First-principles data

Calculations on NaAgF₂ (space group P2₁/m) (+2% uniaxial strain along [100], other dimensions held) with CHGNet 0.3.0 (machine-learned potential) yield a strain energy of 1.039 meV/atom and a σ (uniaxial, tension positive) of 1.181 GPa.
Calculations on chalcopyrite AgInS₂ (-1.5% biaxial strain in the (001) plane) with LDA yield a strain energy of 1.719 meV/atom and a mean in-plane stress σ∥ (positive = tensile) of -0.792 GPa.